First-principles data

Formula  Space group  System  Theory  Remark  Result
tetragonal CuRh2Nb  P4/mmm  using the ZrRh2Cu cell parameters  vdW-DF3-opt1  -  near-Fermi-level density of states (DOS, window half-width ≈ 0.2 eV) 0.292 states/eV per atom; average v_F 4.548 10⁵ m/s
cubic AuRbCsCl  F-43m  -  DFT-PBEsol  -  electron effective mass m* 0.44 m0
TiCu2Zn  Fm-3m  -  DFT (LDA)  -  near-Fermi-level density of states (DOS, window half-width ≈ 0.2 eV) 0.392 states/eV per atom; average v_F 4.531 10⁵ m/s; G_H 62.51 GPa; VRH-averaged elastic modulus E 166.7 GPa; elastic constant C11 199.1 GPa; elastic constant C12 150.0 GPa
SnSi5  C2/m  -  GFN1-xTB (tight binding)  -  lowest zone-centre optic mode frequency (negative when imaginary) 46.86 cm⁻¹
tetragonal AlW2Mo3  P4/mmm  -  r2SCAN+SOC  -  mean atomic volume 15.6 Å^3/atom
monoclinic Si3GeO8  Cc  -  CAM-B3LYP+SOC  -  calculated band gap 10.12 eV
tetragonal GaInCuNaTe4  I-4  -  PET-OMAD-S (machine-learned potential)  -  K_0 36 GPa
trigonal ZnCa2O3  P-3m1  -  rigid-ion Morse (force field)  -  lowest zone-centre optic mode frequency (negative when imaginary) 80.19 cm⁻¹
hexagonal RuTaGe  P-6m2  -  PET-MAD-S 1.6 (machine-learned potential)  -  K_0 196 GPa
monoclinic MoRuTi2C4  P2/m  -  DFT-PBEsol  -  near-Fermi-level density of states (DOS, window half-width ≈ 0.2 eV) 0.345 states/eV per atom; G_H 188.2 GPa; VRH-averaged elastic modulus E 470.5 GPa; Hill-averaged Poisson ratio 0.250; longitudinal wave speed c_L in a polycrystal 8.862 km/s; shear sound speed (polycrystalline) 5.117 km/s
rhombohedral Ba3As2O8  R-3m  -  r2SCAN+D3(BJ)-ATM  -  calculated band gap 5.15 eV
monoclinic CuBS2  P21  -  DFT-PBEsol  doubtful  average ε_∞ 9.950; orientationally averaged refractive index in the long-wavelength limit 3.154